Ca<sub>2</sub>LiGa<sub>3</sub>Al<sub>4</sub> (P-4m2) by vdW-DF3-opt1 => electronic DOS in a window of about ±0.2 eV centered on the Fermi energy 0.227 states/eV per atom
V<sub>2</sub>PdAg (P4/mmm) by HSE06 => electronic DOS in a window of about ±0.2 eV centered on the Fermi energy 0.667 states/eV per atom, Fermi-surface average of v<sub>F</sub> 3.991 10⁵ m/s, modulus of rigidity (Hill average) 79.80 GPa, isotropic Young's modulus in the Voigt–Reuss–Hill (VRH) scheme 209.4 GPa, C11 249.2 GPa, C12 203.9 GPa
In<sub>2</sub>Al<sub>2</sub>NAs<sub>3</sub> (Pmm2), under uniaxial strain of -1% in the [001] direction by PBEsol => electronic DOS in a window of about ±0.2 eV centered on the Fermi energy 0.030 states/eV per atom, strain energy per atom 0.342 meV atom⁻¹, σ<sub>uniaxial</sub> (tensile > 0) -0.498 GPa
Nb<sub>2</sub>In (Cmcm) by HSE06 => electronic DOS in a window of about ±0.2 eV centered on the Fermi energy 0.445 states/eV per atom